Janus SnSSe (P3m1, trigonal) by LDA (remark: without LO-TO splitting) -> ω_max(Γ) 310 cm^-1
ZrTi3Si4 (Pmm2) by PET-OMAD-S (machine-learned potential) (remark: without LO-TO splitting) -> ω_max(Γ) 392 cm^-1